First-principles data

Q: What does DFT (PBEsol) give for a substitutional Ni impurity at the Co site (11-fold site) in monoclinic Co2 Cu1 Ge2 (space group P2/c) (1 in 12) (remark: doubtful: it relaxed to a cell whose proportions differ from the given one's by over 8%)?
A: The average DOS within approximately ±0.4 eV of the Fermi level is 0.605 states/eV per atom, the spin polarization ratio near the Fermi energy is -1.58 %, the total spin moment m_s of the cell is 0.927 μ_B and the maximum atom-resolved spin moment is 0.231 μ_B.

Q: What does DFT (r2SCAN) give for the rutile chromium dioxide(100) surface (8.8 Å film)?
A: The net magnetic moment μ is 0.67 μB/atom.